DFT results

When Ta2CrGe3C6 (No. 156) (using the Ta2TiGe3C6 cell parameters) is calculated with MACE-MPA-0 (machine-learned potential), the B0 is 144 GPa. When TaNbCN (No. 12) is calculated with MACE-MPA-0 (machine-learned potential), the formation energy from the elements is -0.8 eV per atom. In experiments on ZnTe0.5Se0.5 (alloy, F-43m), the band gap is 2.3 eV. We ran HSE06 on ordered ZnTe0.5Se0.5 (No. 115) and found that its computed VBM–CBM gap is 2.0 eV. When PtIr3Ge2 (P-6m2) is calculated with r2SCAN, the formation energy from the elements is 0.0 eV per atom. We ran r²SCAN+rVV10 on Pb2SnS3 (Amm2) (-0.5% uniaxial strain along [001]) and found that its average electron effective mass is 0.24 m0. We ran r2SCAN on the Os-Ru-Rh compound OsRuRh8 (No. 10) and found that its density of states within about 0.2 eV of the Fermi energy is 1.136 states/eV per atom. When As4GeS8 (No. 216) (at p = 1.5 GPa) is calculated with rSCAN, the E_onset (α = 10 μm⁻¹) is 1.873 eV, the reflectance (589 nm) is 38.35 %, the refractive index at 589 nm is 4.111, the imaginary part of the refractive index at 589 nm is 0.743, the refractive index at 193 nm is 1.643 and the imaginary part of the refractive index at 193 nm is 2.184. When the Ti-Ir-Pd compound Ti6IrPd (No. 200) is calculated with PBEsol, the density of states within about 0.2 eV of the Fermi energy is 1.385 states/eV per atom.